r2SCAN+rVV10 gives a single Pt adatom on bare monoclinic ZrO2(-111) (remark: the adatom is metastable, as it's lower once it enters or rearranges the surface) a shortest adatom–O bond length at the global-minimum site of 2.03 angstrom, an adatom height at the lowest-energy site, relative to the outermost atom of the clean surface of 0.12 angstrom, a net atomic charge from Bader analysis at the most stable site of -0.03 e and an adatom local spin magnetic moment, magnitude, by Hirshfeld analysis at the energetically most favorable site of 0.00 μ_B.